Computed values

When a neutral V vacancy (site 1 of 3) in V3RuRh4 (space group Amm2) (32-atom cell) is calculated with DFT-HSE06, the density of states within about 0.4 eV of the Fermi level is 0.510 states/eV per atom, the spin polarisation near the Fermi level is 18.04 %, the net spin moment of the cell is 12.26 μB and the largest spin moment on one atom is 1.937 μB. We ran PET-OMat-S (machine-learned potential) on PtCu2Ni4 (space group P-1) and found that its transverse speed of sound in a polycrystal is 2.517 km/s and its elastic Debye temperature is 369.2 K. We ran DFT-HSE06 on a (100) slab of Co₃Pt₂Ni₄ (thickness ≈ 11 Å, indices referred to the ordered cell, Cu substituted for the outermost Ni) and found that its theoretical band gap is 0.00 eV. When Hf₄NbS₁₀ (space group C2/m) is calculated with r2SCAN+D3(BJ), the lattice constant a is 13.29 Å, the lattice constant b is 3.570 Å, the lattice constant c is 13.72 Å, the density is 5.760 g/cm³, the mean distance to the nearest neighbour is 2.515 Å and the β of the conventional cell is 92.66 °. When a nanosheet of PbO (space group P6₃mc) (2-layer-thick film) is calculated with DFT-HSE06 (remark: doubtful), the electron affinity is 2.07 eV. When Zr₂TiRh₃ (space group Immm) is calculated with DFT-HSE06, the density of states within about 0.4 eV of the Fermi level is 0.393 states/eV per atom. We ran DFT-PBEsol on HfAuZn4 (space group P6/mmm) (remark: without LO-TO splitting) and found that its top optical phonon is 227 cm⁻¹. When a neutral native C interstitial in V₃C (space group Pmmn) (32-atom supercell, C-rich conditions) is calculated with GAM (remark: doubtful: it includes the strain energy of another functional's geometry), the defect formation energy is 0.76 eV. When the (100) face of SrInN (space group P4/nmm) (slab thickness = 3.8 Å) is calculated with DFT-HSE06 (remark: doubtful: this k-mesh is coarse for a metal), the electron affinity is 1.80 eV. When N-site Cl in epsilon-TaN (space group P6̄2m) (on 1 of 18 sublattice sites) is calculated with DFT-r2SCAN, the lattice constant a is 5.265 Å, the lattice constant c is 2.936 Å, the mean distance from the doped site to its 5 nearest neighbours is 2.358 Å and the change in volume per atom is 2.854 %. When Ta10CuPd (space group P-1) is calculated with MS-B86bl, the density of states within about 0.4 eV of the Fermi level is 0.813 states/eV per atom. When Sc₃Ru₂Ga (space group P4/mmm) is calculated with DFT-PBEsol, the energy of formation is -0.62 eV per atom. We ran DFT-r2SCAN on a neutral Ti vacancy (next to 6 N) in Ti₄NbCN₄ (space group I4/mmm) (supercell of 50 atoms) and found that its mean outward shift of the defect site's first shell of neighbours is 0.078 Å and its largest shift of a host atom is 0.131 Å. We ran DFT-r2SCAN on neutral interstitial B in Ti₅Ru₂C₃ (space group R3̄m) (40-atom supercell, referenced to the pure elements) and found that its defect formation energy is -0.40 eV. When the (100) face of Cu₂GaAsSe₄ (space group I4̄2m) (slab thickness = 14.2 Å) is calculated with DFT-HSE06, the theoretical smallest direct gap is 0.485 eV. When S substituting for Br (2-fold site) in CsBr3 (space group R-3m) (1 in 24) is calculated with AM05, the net spin moment of the cell is 0.999 μB and the largest spin moment on one atom is 0.405 μB. We ran DFT-r2SCAN on As substituting for O (site 3 of 3) in Li3ScB2O6 (space group P21/c) (1 in 24) and found that its lattice constant a is 4.787 Å, its lattice constant b is 6.059 Å, its lattice constant c is 9.565 Å, its mean distance from the doped site to its nearest neighbour is 1.955 Å and its change in volume per atom is 4.813 %. When FrRuF₆ (space group R3̄m) is calculated with DFT-r2SCAN, the energy of formation is -2.39 eV per atom. When Nb2Pt2S4Te3Se (space group P1) is calculated with GAM, the theoretical band gap is 0.00 eV. When Ti-site Ta (site 2 of 3) in Ti₅Pd (space group Cmmm) (on 1 of 20 sublattice sites) is calculated with DFT-r2SCAN, the density of states within about 0.4 eV of the Fermi level is 1.317 states/eV per atom. When the (110) face of Ti₄FePd₃ (space group P4/mmm) (slab thickness = 4.0 Å) is calculated with DFT-PBEsol, the work function is 4.18 eV. When a nanosheet of Mn₂CoO₆ (space group P3̄1m) (1 layer thick) is calculated with DFT-r2SCAN, the net moment is 0.78 μB per atom. We ran r2SCAN+rVV10 on the (110) face of Hf₃Mn₂Pd (space group P4/mmm) (slab thickness = 6.7 Å) and found that its net moment is 0.64 μB per atom. When Sr₂CdPAs (space group Cmc2₁) is calculated with HISS+SOC, the theoretical smallest direct gap is 1.608 eV and the hole mass (harmonic mean over directions) is 0.361 m_e.